First-principles data

formula; case; functional; remark; result
alpha-Al2O3; defect pair of C replacing Al and an O self-interstitial, charge +1, atom: C with 4 O at 1.38 to 1.42 Å, part of the defect; PBEsol ΔSCF on r2SCAN geometries; "such values missed their lab check; less sure, as charge may have moved towards the hole"; C 1s core-level binding energy shift relative to substitutional C on the Al site in charge state +1 0.30 eV
amorphous InGaZnO4 quenched at 3 K/ps; Ga atom (bonded to 4 O at 1.80 to 1.90 Å) (the higher in coupling of 2 such), quenched structure 1, no defects; HSE06 on r2SCAN geometries; "such values missed their lab check; a learned potential made the glass"; C_Q (e²qQ/h) of ⁷¹Ga 20.4 MHz
β-Si3N4; Al replacing Si, q = -1; DFT-r2SCAN; "such values missed their lab check; the frozen core may make Si's shifts 10 to 20% too large"; "initial-state chemical shift of the Si 2p binding energy with respect to the defect-free host, averaged over 2 atoms located 2.9 Å from the center of the defect -0.74 eV; initial-state chemical shift of the Si 2p binding energy with respect to the defect-free host, averaged over 4 atoms located 3.0 Å from the center of the defect -0.71 eV; initial-state chemical shift of the Si 2p binding energy with respect to the defect-free host, averaged over 2 atoms located 3.1 Å from the center of the defect -0.71 eV"
gas-phase reaction Hf(CH3O)(MeCp)2(CH3) + SiH3NHSiH3 → Hf(N(SiH3)2)(CH3O)(MeCp)2 + CH4; "second reactant: a molecular model of an imide bridge; surface modeled: silicon nitride"; ωB97X-D3(BJ); -; "ΔS‡ (298 K, 1 bar, singlet path, vs. separated reactants) -242.1 J/(mol K); zero-point energy of the singlet transition state relative to the separated reactants 5.0 kJ mol⁻¹"
clean (110) facet of W; "reaction Mo(PhEt)2 → C16H19Mo* + H* (by C-H scission; Mo(PhEt)2 = bis(ethylbenzene)molybdenum) at a full inhibitor layer of 3-hexyne (bound by hexyne → C6H9* + ½ H2; 3.4 per nm²), 1.48 nm² surface unit cell, gas-phase pressure of 10 Pa"; transition-state theory on optB88-vdW//r2SCAN+rVV10; "not checked against measurements; with estimated vibrations"; "Arrhenius activation energy for reaction from the adsorbed state (250 °C) 1.80 eV; log10[k(250 °C)/s⁻¹] for the adsorbed precursor state reacting -5.7; log10 of the backward rate constant (s⁻¹) at 250 °C 8.2"
[Au(SO3)(H2O)]- (solvent: water); "linear, singlet, ligand bound by 1 S; ligand, in any protonation state: sulfite"; B3LYP-D4/C-PCM with no outer waters; -; "bond length between Au and the ligand S atom 2.272 Å; Au–O(water) bond distance 2.169 Å"
surface reaction CH3N_ads → CH2N_ads + H_ads on single-crystal Rh(111); -; harmonic transition-state theory on RPBE//rev-vdW-DF2; -; "log10 k_fwd (s⁻¹) at 200 °C 2.5; log10 k_fwd (s⁻¹) at 300 °C 4.3; log10 k_fwd (s⁻¹) at 400 °C 5.6; log10 of the reverse rate constant in s⁻¹ at 300 °C, per site at unit coverages 6.6"
formation of cyclo[C(CHC)CHCHCHCHCH]* and H* from cyclo[C(CHCH)CHCHCHCHCH]* on the Mo(111) facet; -; harmonic transition-state theory on r2SCAN+rVV10//rev-vdW-DF2; the same calculation in rev-vdW-DF2 missed its lab check on barriers; "log10 k_fwd (s⁻¹) at 200 °C 8.1; log10 k_fwd (s⁻¹) at 300 °C 8.9; log10 k_fwd (s⁻¹) at 400 °C 9.6; log10 of the reverse rate constant in s⁻¹ at 300 °C, per site at unit coverages 3.6"
gas-phase dissociative electron attachment e⁻ + MoCp2Br → MoCpBr + Cp⁻; -; B2GP-PLYP-D3(BJ)//ωB97X-D3(BJ); not checked against measurements; thermochemical threshold at 0 K 2.10 eV
α-cristobalite SiO2(101) with 4.9 single silanols per nm²; "reaction O-MoCl4* + iPrOH → O-MoCl3(OiPr)* + HCl (co-reactant's ligand exchange; following O-H* + MoCl5 → O-MoCl4* + HCl; the grafted Mo is bonded to one O of the surface), 1.63 nm² cell"; r2SCAN+rVV10; -; "R(Mo-O) in the transition-state geometry, new bond 1.92 Å; R(H-O) in the transition-state geometry, new bond 0.99 Å; R(H-Cl) in the transition-state geometry, new bond 1.45 Å; R(O-H) in the transition-state geometry, shorter of the two bonds broken 1.36 Å; R(O-H) in the transition-state geometry, longer of the two bonds broken 1.74 Å; d(Mo–Cl) at the TS (bond cleaved) 2.55 Å"
amorphous InGaZnO_x (In/Ga/Zn molar ratio 5/1/6); "In atom (bonded to 5 O; 3.29 Å from the defect) at interstitial H (charge +1; as a hydroxyl; nearest metals Zn at 2.5 Å, Zn at 2.6 Å, In at 2.7 Å, In at 3.0 Å and Zn at 3.3 Å)"; LAK on r2SCAN geometries; "such values missed their lab check, which had only other elements; a learned potential made the glass"; ¹¹⁵In C_Q 201 MHz
the reaction CNC(CH3)NC* → CH3CNC* + CN* on Ru(10-15); -; r2SCAN+rVV10//rev-vdW-DF2; the same calculation in rev-vdW-DF2 missed its lab check; activation energy from the adsorbed reactant 0.64 eV
substrate-free MoS2 monolayer with sulfur vacancies on 1/16 of its top-face S sites and adsorbed MoF6; intact molecule, surface coverage 0.72 nm^-2; rev-vdW-DF2//r2SCAN+rVV10; "not checked against measurements; the gap nearly closes, so it's sensitive to the cell and method"; adsorption energy E_ads (negative = exothermic) -0.33 eV
clean rutile TiO2(110) surface after O → 2 Cl exchange at 7.8 O sites per nm²; A = 1.15 nm² per surface cell; r2SCAN+rVV10; "a rebuilt layer, which a real surface needn't reach; sensitive to the slab's thickness"; "valence band maximum of the slab's upper half relative to vacuum -8.10 eV; vacuum-referenced CBM projected on the upper half of the slab -6.34 eV"
ZnO; defect pair of N replacing O and an O vacancy, charge +2, spin 1/2, about Cs symmetry, nucleus: Zn with 1 N at 1.94 Å and 3 O at 1.98 Å, 1.94 Å from the atom with the most spin; DD-PBE0 on HSE06 geometries; -; "quadrupole coupling constant of ⁶⁷Zn -13.1 MHz; local spin population from Voronoi analysis 0.012 electrons"
gas-phase dissociative electron attachment e⁻ + InBr3(OMe2) → InBr3⁻ + Me2O; -; PBE0-D3(BJ)//ωB97X-D3(BJ); not checked against measurements; thermochemical threshold at 0 K -1.56 eV
O-site N with added H close to the a-HfO2/a-InGaZn4O7 interface; 6.7 angstroms inside the InGaZn4O7 (amorphous) from interface 1; TASK; "one site in one model; a metastable level in HSE06; the glass itself may hold the carrier; the passivant doesn't stay bonded at the defect; includes a wider rearrangement of the stack; its depth differs with its charge; the same calculation in HSE06 missed its lab check"; "(+3/+2) charge transition level above the VBM of amorphous InGaZn4O7 0.62 eV; (+2/+1) charge transition level above the VBM of amorphous InGaZn4O7 0.84 eV"
fluorinated (-111) face of monoclinic-phase HfO2 carrying 18.3 fluorine atoms per square nanometer; O atom (bonded to C, and to Hf of the surface) of intact adsorbed acetic acid, coverage = 0.76/nm2; PBEsol ΔSCF on r2SCAN+rVV10 geometries; "its lab check passed, but had no case like this; the surface is metastable, as it has a lower form; a bond of the surface opens"; "O 1s core ionization energy (relative to the vacuum level of the surface with no adsorbate, calibrated using one experimental peak) 539.32 eV; oxygen 1s core-electron binding energy shift (ΔCEBE) from the same level in the substrate 1.49 eV"
single Ta atom on freestanding GaSe monolayer with one Se vacancy in the top Se layer; -; HSE06+rVV10 on r2SCAN+rVV10 geometries; "not checked against measurements; the atom pulls one of the sheet's from its place; a trap on the path costs more to leave; from below, a trap on the path costs more to leave; leaving the opening costs more"; "top-to-bottom penetration barrier (E_b) from the as-landed adsorbed state 0.63 eV; energy barrier for penetration through the sheet from below, measured from the landing site 0.86 eV"
gas-phase dissociative electron attachment e⁻ + c-C4H7F → C4H7 (SMILES [CH]1CCC1) + F⁻; parent molecule: fluorocyclobutane; PBE0-D3(BJ)//ωB97X-D3(BJ); not checked against measurements; thermochemical threshold at 0 K 1.60 eV
gas-phase electron-impact dissociative ionization e + LaFCl2 → LaFCl⁺ + Cl + 2e; -; B2GP-PLYP-D3(BJ)//ωB97X-D3(BJ); not checked against measurements; thermochemical threshold at 0 K 11.11 eV
CH2CCCHCHCHCC on Al/Ir-terminated IrAl(110); -; r2SCAN+rVV10//rev-vdW-DF2; the same calculation in rev-vdW-DF2 missed its lab check; formation energy relative to CH4(g) and H2(g) 10.69 eV
one Ga atom on free-standing monolayer 1T-TiS2 with two S vacancies, one in each face and as close as they can be; at the transition state for passing through; r2SCAN+rVV10; -; "out-of-plane distance from the center plane of the sheet 0.05 Å; Ga Bader charge 0.13 e; Hirshfeld spin population of Ga, N↑ − N↓ 0.21 μB; total spin moment of the cell 1 μB; shortest Ga–S interatomic distance 2.34 Å; shortest Ga–Ti interatomic distance 2.48 Å"
the gas-phase reaction Bi(OH)3 → Bi(OH)2 + OH; -; PBE0-D3(BJ); -; "reactant Bi-O distance to the leaving group 2.054 Å; total Wiberg-Mayer bond order to the leaving ligand 0.76; reciprocal of the compliance constant of the bond that breaks 277 N/m; net charge on the dissociating ligand in the undissociated reactant from Bader analysis -0.61 e; electronic dissociation energy to unrelaxed fragments 349 kJ mol⁻¹"
amorphous InGaZnO_x (In/Ga/Zn molar ratio 2/2/1); O atom (bonded to 1 In and 2 Ga at 1.88 to 2.11 Å), quenched structure 7, no defects; r2SCAN with semicore states; "such values missed their lab check; a learned potential made the glass"; electric quadrupole coupling constant C_Q of the O-17 nucleus 4.57 MHz
a-GaZnO (Ga:Zn = 5:1); "Ga atom (bonded to 5 O; 3.88 Å from the defect) at an O vacancy holding one H (charge -1; as H on metal; the missing O was bonded to 2 Ga and 1 Zn; nearest metals Ga at 1.2 Å, Ga at 1.8 Å, Zn at 2.5 Å, Ga at 3.3 Å and Ga at 3.3 Å)"; DFT-r2SCAN; "such values missed their lab check; a learned potential made the glass; metals trap two of the electrons, and in HSE06 such forms are almost never as stable as charge +1"; "C_Q (e²qQ/h) of ⁷¹Ga 8.8 MHz; η_Q 0.75"
3-layer stack of BN in Ab Ca Ac stacking; sites labeled bottom to top, uppercase for anions and lowercase for cations; DFT (LDA); not checked against measurements; "perpendicular separation of neighbouring atomic planes across the gap between layers 1 and 2 from the bottom 3.224 Å; perpendicular separation of neighbouring atomic planes across the gap between layers 2 and 3 from the bottom 3.248 Å"
gaseous WO2I; name: iododioxotungsten; PBE0-D3(BJ)//ωB97X-D3(BJ); "not checked against measurements; probably a little low, as the bonds to iodine come out too short"; "VEA 2.26 eV; vertical detachment energy of the anion 2.57 eV"
CCN adsorbed on θ-CuAl2(001) with Al termination; -; rev-vdW-DF2; this method missed its lab check; formation energy relative to CH4(g), NH3(g) and H2(g) 3.13 eV
TiSi(210) surface reaction SiBr2I2* → SiBrI2* + Br* (Si-terminated slab, cell edges b < c < a); -; harmonic transition-state theory on r2SCAN+rVV10//rev-vdW-DF2; "the same calculation in rev-vdW-DF2 missed its lab check on barriers; an earlier saddle may be higher; it probably has a faster way to split; the saddle is mainly another motion than the bond's breaking"; "log10 of the reverse rate constant in s⁻¹ at 300 °C, per site at unit coverages 2.7; log10 of the reaction probability per gas-surface collision at 300 °C 0.0"
CCHCHC(C)O adsorbed on Ir(211); -; RPBE//rev-vdW-DF2; the same calculation in rev-vdW-DF2 missed its lab check; formation energy relative to CH4(g), H2O(g) and H2(g) 7.23 eV
porous organosilicate glass (SiCOH) with two methyl groups to three Si (modelled as Si27C18O45H54); reaction Si-O + HBr → Si-Br + H-O of one molecule with one Si-O bond, at one 1.63 Å bond picked for a low product, with the attacked Si bonded to 3 O and 1 C, and the leaving O to 2 Si at an angle of 151° to the bond, before the molecule comes; r2SCAN+rVV10; the glass is a bond-switching model; "Bader atomic charge Q of the attacked silicon centre 3.16 e; leaving O Bader charge -1.65 e"